DFT results

Q: What does PBEsol give for a thin (001)-oriented layer of NdTe (neodymium monotelluride) (approx. thickness 10 Å, Mn instead of the outermost Nd)?
A: The average nearest-neighbour interatomic distance is 2.938 Å, the vertical height h between the lowest and highest atoms is 6.250 Å and the minimum distance d_min from a substitution site to any atom in the rest of the slab is 2.751 Å.

Q: What does r2SCAN give for the (100) face of orthorhombic Sc₂Pt₅Zn [Pbam] (13.9 Å slab)?
A: The average nearest-neighbour interatomic distance is 2.665 Å, the separation of the film's two opposite outermost atomic planes is 13.27 Å and the shortest interatomic distance is 2.529 Å.

Task: estimate the r2SCAN result for the (110) face of cubic Ba₂As [Fm3̄m] (16.4 Å slab).
Answer: average nearest-neighbour interatomic distance 3.343 Å, separation of the film's two opposite outermost atomic planes 13.92 Å and shortest interatomic distance 3.322 Å

Q: What does HSE06+D3 give for a sheet of WMo2Se3Te3 [Cm] (2 layers)?
A: The average nearest-neighbour interatomic distance is 2.572 Å, the vertical height h between the lowest and highest atoms is 10.77 Å and the average spacing between adjacent layers is 6.977 Å.

Q: What does r2SCAN give for the (100) face of tetragonal HfNb₂N [P4/nmm] (9.7 Å slab)?
A: The average nearest-neighbour interatomic distance is 2.303 Å, the separation of the film's two opposite outermost atomic planes is 8.238 Å and the shortest interatomic distance is 1.970 Å.

Task: estimate the r2SCAN result for the (010) face of orthorhombic Ba₆Mg₂In [Fmmm] (14.9 Å slab).
Answer: average nearest-neighbour interatomic distance 3.647 Å, separation of the film's two opposite outermost atomic planes 11.98 Å and shortest interatomic distance 3.593 Å

Task: estimate the PBEsol result for a (100) film of TiFePt2 (about 8 Å thick ({110} on the underlying tetragonal axes), with Mn for the outermost Fe) (remark: doubtful).
Answer: average nearest-neighbour interatomic distance 2.636 Å, vertical height h between the lowest and highest atoms 6.359 Å and minimum distance d_min from a substitution site to any atom in the rest of the slab 2.681 Å

Task: estimate the HSE06 result for the (100) face of tetragonal BaAl₂S₄ (barium thioaluminate) [I422] (3.8 Å slab).
Answer: average nearest-neighbour interatomic distance 2.394 Å, separation of the film's two opposite outermost atomic planes 2.209 Å and shortest interatomic distance 2.262 Å

Task: estimate the HSE06+D3 result for a sheet of ScTeI [Pmmn] (2 layers).
Answer: average nearest-neighbour interatomic distance 2.895 Å, vertical height h between the lowest and highest atoms 15.20 Å and average spacing between adjacent layers 8.842 Å

Q: What does r2SCAN+rVV10 give for a freestanding sheet of orthorhombic CoTeI [Pmmn] (1 layer thick)?
A: The average nearest-neighbour interatomic distance is 2.549 Å, the vertical height h between the lowest and highest atoms is 5.873 Å, the cell length a is 3.758 Å and the cell length b is 5.026 Å.

Q: What does r2SCAN give for the (110) surface of MgHfIr2 [P4/mmm] (11.4 Å film)?
A: The average nearest-neighbour interatomic distance is 2.700 Å, the separation of the film's two opposite outermost atomic planes is 9.522 Å and the shortest interatomic distance is 2.622 Å.

Task: estimate the r2SCAN result for the (100) face of monoclinic V₅Pd₇ [C2/m] (12.2 Å slab).
Answer: average nearest-neighbour interatomic distance 2.595 Å, separation of the film's two opposite outermost atomic planes 10.90 Å and shortest interatomic distance 2.490 Å

Task: estimate the r2SCAN result for the (101̄1) face of rhombohedral GeSb₂Se₂Te₂ [R3̄m] (3.5 Å slab).
Answer: average nearest-neighbour interatomic distance 2.765 Å, separation of the film's two opposite outermost atomic planes 3.664 Å and shortest interatomic distance 2.702 Å

Q: What does HSE06 give for the (001) face of orthorhombic Li₉BiSb₂ [Immm] (20.8 Å slab)?
A: The average nearest-neighbour interatomic distance is 2.780 Å, the separation of the film's two opposite outermost atomic planes is 18.87 Å and the shortest interatomic distance is 2.698 Å.

Q: What does PBEsol give for a (100) film of PdCu3 (about 7 Å thick, with Li for the outermost Cu)?
A: The average nearest-neighbour interatomic distance is 2.499 Å, the vertical height h between the lowest and highest atoms is 5.734 Å and the minimum distance d_min from a substitution site to any atom in the rest of the slab is 2.469 Å.

Task: estimate the r2SCAN result for the (112̄0) face of hexagonal IrCo₂Ni [P6̄m2] (7.8 Å slab).
Answer: average nearest-neighbour interatomic distance 2.425 Å, separation of the film's two opposite outermost atomic planes 6.569 Å and shortest interatomic distance 2.342 Å

Q: What does r2SCAN give for the (112̄0) face of rhombohedral Ge₂Si₇C [R3m] (7.5 Å slab)?
A: The average nearest-neighbour interatomic distance is 2.188 Å, the separation of the film's two opposite outermost atomic planes is 6.992 Å and the shortest interatomic distance is 1.794 Å.

Task: estimate the r2SCAN result for the (101) surface of Ti4RhCo [P4/mmm] (11.4 Å film).
Answer: average nearest-neighbour interatomic distance 2.549 Å, separation of the film's two opposite outermost atomic planes 10.48 Å and shortest interatomic distance 2.385 Å

Q: What does r2SCAN give for the (001) surface of CaAs2 [Pnma] (5.2 Å film)?
A: The average nearest-neighbour interatomic distance is 2.646 Å, the separation of the film's two opposite outermost atomic planes is 3.718 Å and the shortest interatomic distance is 2.484 Å.

Task: estimate the r2SCAN result for the (100) face of tetragonal FeCuAl [P4/nmm] (7.3 Å slab).
Answer: average nearest-neighbour interatomic distance 2.452 Å, separation of the film's two opposite outermost atomic planes 5.939 Å and shortest interatomic distance 2.388 Å

Task: estimate the r2SCAN result for the (0001) face of rhombohedral Rh₃Ga₂Al₂ [R3̄m] (20.2 Å slab).
Answer: average nearest-neighbour interatomic distance 2.529 Å, separation of the film's two opposite outermost atomic planes 18.65 Å and shortest interatomic distance 2.502 Å

Task: estimate the r2SCAN result for the (100) surface of CaMg2Cu4 [I4/mmm] (9.9 Å film).
Answer: average nearest-neighbour interatomic distance 2.542 Å, separation of the film's two opposite outermost atomic planes 8.717 Å and shortest interatomic distance 2.336 Å

Task: estimate the PBEsol result for the (100) face of tetragonal SrMnIrP₂ [I4̄m2] (3.9 Å slab).
Answer: average nearest-neighbour interatomic distance 2.418 Å, separation of the film's two opposite outermost atomic planes 5.083 Å and shortest interatomic distance 2.226 Å

Task: estimate the r2SCAN+D3(BJ) result for a sheet of WSSe [Pnma] (2 layers).
Answer: average nearest-neighbour interatomic distance 2.443 Å, vertical height h between the lowest and highest atoms 9.891 Å and average spacing between adjacent layers 6.462 Å